Calculated properties

Within r2SCAN, defect chalcopyrite CdIn<sub>2</sub>Se<sub>4</sub> (I-4) is found to have an electron band mass of 0.15 m₀. As measured, CdIn2Se4 (phase not stated) has an electron mass of 0.15 m_e. Within r2SCAN, trigonal ScGaN<sub>2</sub> (P3m1) is found to have an electron band mass of 0.22 m₀. Within revPBE+D3(BJ), orthorhombic Li<sub>2</sub>PNO<sub>2</sub> (Cmc2<sub>1</sub>) (+3% biaxial strain in the (010) plane) is found to have an electron band mass of 0.56 m₀. Within r2SCAN, trigonal Sc<sub>2</sub>MnGeTe<sub>5</sub> (P3m1) is found to have an electron band mass of 0.56 m₀. Within r2SCAN, PbCaHf2O6 (P4/mmm) is found to have an electron band mass of 0.63 m₀. Within rev-vdW-DF2, monoclinic Sn<sub>3</sub>GeO<sub>4</sub> (P2<sub>1</sub>) (-2% biaxial strain in the (010) plane) is found to have an electron band mass of 0.35 m₀. tetragonal KLaZr<sub>2</sub>O<sub>6</sub> (P4/mmm) was studied in AM05, where its electron band mass equals 0.58 m₀. Within PBE, Ge2Sc2Te5 (P-3m1) is found to have an electron band mass of 0.45 m₀. Within GLLB-SC, monoclinic PbMg<sub>3</sub>Se<sub>2</sub>Te<sub>2</sub> (Cm) is found to have an electron band mass of 0.31 m₀. Within PBE, monoclinic MgHfSi<sub>2</sub>O<sub>7</sub> (C2) (-2.4% biaxial strain in the (010) plane) is found to have an electron band mass of 0.74 m₀. Within PBEsol, monoclinic Ga<sub>4</sub>Al<sub>2</sub>PAs<sub>5</sub> (Cm) (+1.5% biaxial strain in the (100) plane) is found to have an electron band mass of 0.06 m₀. monoclinic Ga<sub>3</sub>InAs<sub>3</sub>Sb (Cm) was studied in r2SCAN, where its electron band mass equals 0.03 m₀. Within vdW-DF, Mg2CaHgO4 (R3m) (at 15 GPa) is found to have an electron band mass of 0.46 m₀. trigonal YScGaN<sub>3</sub> (P3m1) (+1.5% biaxial strain in the (0001) plane) was studied in GLLB-SC, where its electron band mass equals 0.45 m₀. Within rVV10, trigonal SnPtS<sub>4</sub> (P-3m1) is found to have an electron band mass of 0.41 m₀. LiInSnO4 (Pmc21) was studied in PBEsol, where its electron band mass equals 0.24 m₀. Within PBEsol, NaLaScNbO6 (C2/m) (remark: doubtful) is found to have an electron band mass of 0.81 m₀. Cd2Zn2S3Se (P3m1) (+2.4% uniaxial strain along [1-100]) was studied in PBE+D3, where its electron band mass equals 0.13 m₀. monoclinic W<sub>4</sub>Se<sub>5</sub>Te<sub>3</sub> (Cm) (+1.5% uniaxial strain along [001], other dimensions held) was studied in PBE+D3(BJ), where its electron band mass equals 0.47 m₀. Cd3Mg4O7 (Imm2) (-0.5% uniaxial strain along [010]) was studied in r2SCAN, where its electron band mass equals 0.28 m₀. vacancy-ordered double perovskite Cl₆Cs₂Pt (Fm3̄m, cubic) was studied in LDA, where its electron band mass equals 0.78 m₀. orthorhombic SrPbAsBr (Pmm2) was studied in revPBE, where its electron band mass equals 0.76 m₀. Within r2SCAN, defect chalcopyrite HgGa2S4 (I-4) is found to have an electron band mass of 0.21 m₀. MnCa4S5 (P-6m2) was studied in PBE, where its electron band mass equals 2.16 m₀.